DFT results

Crystal; Case; Functional; Result
intermediate in the aqueous cleavage of the Sn-O bond of Sn(CH3)(OH)2-OSn(OH)2CH3 (a cluster model of a tin-oxo resist) by HO2⁻ (keeping its O-O bond); "3 further explicit waters, etchant at 1 mol/L, a path on which the metal first binds the new group; at this point: with the bond whole and a new group other than water on the metal"; B3LYP-D4/C-PCM; Sn–O distance to the leaving group 2.090 Å
TS3 for Sn-O bond rupture in the SnO₂ model cluster SnF₃-OSn(OH)₃ by H₂O₂ in water, with the O-O bond of H₂O₂ unbroken; "3 further explicit waters, etchant at 1 mol/L, a path on which the metal first binds the new group; at this point: Sn-O breaks"; B3LYP-D4/C-PCM; "Sn–O distance to the leaving group 3.485 Å; imag. freq. (abs. value) 59 cm^-1"
first transition state (TS1) for HF₂⁻ attack on Sn(OH)F₂-OSn(OH)₃ (a cluster representing SnO₂) leading to Sn–O bond rupture in water; "3 further explicit waters, etchant at 1 mol/L, a path on which the metal first binds the new group; at this point: Sn-F forms and H transfer"; B3LYP-D4/C-PCM; "Sn–O distance to the leaving group 2.116 Å; imag. freq. (abs. value) 67 cm^-1; length of the partially formed Sn-F bond 3.245 Å; angle between the incoming and leaving groups at the reaction center 89 deg"
the second transition state in the aqueous cleavage of the Sn-O bond of Sn(OH)3-OSn(OH)3 (a cluster model of SnO2) by HF2⁻; "no further explicit waters, etchant at 1 mol/L, a path on which the metal first binds the new group; at this point: Sn-F forms"; B3LYP-D4/C-PCM; "Sn–O distance to the leaving group 1.945 Å; imag. freq. (abs. value) 68 cm^-1; length of the partially formed Sn-F bond 3.065 Å; angle between the incoming and leaving groups at the reaction center 87 deg"